ferroelectric orthorhombic HfO2, (1 0 0) surface, 5.2 Å film; GGA-PBE; ionization potential 7.17 eV
trigonal C2GePb3 (P3m1, no. 156), (11-20) surface, 4.0 Å film; r²SCAN; ionization potential 4.80 eV
GeSiN2O (Cm), (010) surface, 7.5 Å film; HSEsol; ionization potential 7.44 eV
rhombohedral magnesium gold titanium germanide MgAu2TiGe2 (R3m, no. 160), (11-20) surface, 6.4 Å film; RPBE; ionization potential 4.26 eV